We ran r²SCAN+rVV10 on a neutral tellurium vacancy (site 7 of 7) in trigonal WMo3SeTe7 (P3m1, No. 156) (relative to the pure elements, supercell of 36 atoms) and found that its E_form is 2.84 eV.
We ran SevenNet-0 (machine-learned potential) on a neutral zinc vacancy (site 3 of 3) in 6H-ZnS (36-atom supercell, Zn-rich conditions) and found that its E_form is 3.44 eV.
We ran PET-OMAD-S (machine-learned potential) on the orthorhombic Ga2AlAs3 (100) surface (Imm2, No. 44) (d_slab = 6.0 Å) and found that its γ_surf is 0.72 J/m^2.
We ran PET-MAD-S 1.6+D3(BJ) (machine-learned potential) on monoclinic Cd3HgS4 (Pm, No. 6) and found that its average volume per atom is 25.2 Å³/atom.
We ran PBE+D3(BJ) on trigonal Hf2ZrS3Se3 (P3m1, No. 156) and found that its a is 3.675 Å and its c lattice constant is 17.70 Å.
When the rhombohedral Al3BAs4 (11-20) surface (R3m, No. 160) (d_slab = 5.8 Å) is calculated with DFT (LDA), the ionization energy is 4.86 eV.
We ran DFT (r2SCAN) on the tetragonal LuRu2Si2 (100) surface (I4/mmm, No. 139) (d_slab = 8.3 Å) and found that its work function Φ is 4.54 eV.
When the monoclinic Ga5As3Sb2 (100) surface (C2, No. 5) (d_slab = 9.4 Å) is calculated with DFT-PBE, the ionization energy is 4.52 eV.